Simulation summary

Formula	Symmetry	Case	experiment	Functional	Remark	Result
BaIF	Pnma	-	-	HSE	-	calculated band gap Eg 5.54 eV
BaSbO3Br	R-3	-	-	r²SCAN	-	E_form -2.18 eV/atom
CuYO2	P63/mmc	temperature: 300	-	Boltzmann equation in PET-MAD, on a structure that the potential relaxed and DFT didn't	-	orientationally averaged κph at T = 300 K from the BTE with MLIP force constants 23.11 W/(m·K); κL along the highest-κL direction (BTE, MLIP, 300 K) 27.22 W/(m·K); lowest directional lattice thermal conductivity at 300 K from the Boltzmann transport equation with a machine-learning interatomic potential 21.05 W/(m·K); κph anisotropy ratio (max/min, 300 K, MLFF + BTE) 1.29; isotopically pure mean κL at 300 K (MLIP, BTE) 23.41 W/(m·K); average fractional linewidth Γ/ω at T = 300 K from the phonon BTE with an ML potential 1.7 %
Se2Cl2	Pbcn	-	-	r2SCAN+D4	-	electric field gradient Vzz at the Cl site 33.56 10²¹ V/m²; asymmetry parameter of the electric field gradient at the chlorine site 0.10; NQR frequency ν(³⁵Cl) 33.20 MHz; ³⁵Cl nuclear quadrupole coupling constant 66.30 MHz
KLiMg3O4	Cm	-	-	HSE	-	calculated band gap Eg 5.05 eV
SnMgBaS4	I-4	-	-	vdW-DF-cx	-	net magnetization 0.00 μB per atom
LuLiO2	I41/amd	-	-	r²SCAN	without LO-TO splitting	ω_max(Γ) 514 cm-1
B20 AlPt	P213	-	density 12.8 g/cm³ (X-ray)	r²SCAN	-	crystal density 12.70 g/cc; energy relative to the most stable decomposition products -82 meV/atom; cohesive energy of the solid 5.75 eV/atom; electronic density of states at the Fermi level N(EF) 0.14 per eV per atom
Pb4OSe3	P21/m	-	-	r2SCAN+rVV10	-	conduction-band effective mass 0.30 mₑ
PdSrH3	Pm-3m	ISPIN = 1	-	r²SCAN	-	E_form -0.58 eV/atom
Cl	Cmce	-	-	r2SCAN+D3	-	net magnetization 0.00 μB per atom
In5Sb	C2/m	-	-	GGA-PBEsol	-	ω_log 6.1 meV; intrinsic London penetration depth 37 nm; coherence length ξ of the defect-free superconductor 222 nm; relative width of the superconducting gap distribution on the Fermi surface 37 %; product λ⟨ω²⟩ of EPC constant and mean square phonon frequency 61 meV²; clean-limit depairing current density 34 MA/cm²
Ta2O4IBr	Amm2	-	-	r2SCAN+rVV10	-	crystal density 7.27 g/cc; energy relative to the most stable decomposition products 2 meV/atom; cohesive energy of the solid 6.33 eV/atom
KNO3	P63mc	-	-	HSE	-	calculated minimum direct band gap 4.84 eV
Sn2Hg5F12	P-1	-	-	r2SCAN+rVV10	-	net magnetization 0.00 μB per atom
CsCl-type InLa	Pm-3m	-	-	r²SCAN	-	r2SCAN square-wire resistivity ρ (w = 8 nm, T = 300 K) 86.9 uOhm cm